r2SCAN gives HfRh4Zn2Ge (P4/mmm) a σ_abs/V for a small spherical nanoparticle in water at λ = 400–700 nm of 11 μm²/μm³ and a σ_abs/V for a small spherical nanoparticle in water at λ = 700–1350 nm of 4.6 μm²/μm³.

r2SCAN gives the magnesium ruthenium rhodium arsenide Mg2RuRhAs2 (Ibam, orthorhombic) a bare Drude plasma energy of 2.75 eV, a lowest principal unscreened plasma frequency of 2.64 eV, an energy of the lowest-lying plasmon of 18.61 eV, a percentage of solar radiation absorbed by an opaque slab of 54 %, a visible transmittance T_vis at a film thickness of 10 nm of 36 % and a hyperbolic window width of 0.00 eV.